Calculated properties

r²SCAN+rVV10 run on ScF3(100) at its fivefold site, ligand transfer F* + SiCl(CH3)3 → Cl* + SiF(CH3)3, which hands Cl to a top Sc atom (originally bonded to 5 F), 1.62 nm² cell finished: length of the new Cl-Sc bond in the product = 2.66 Å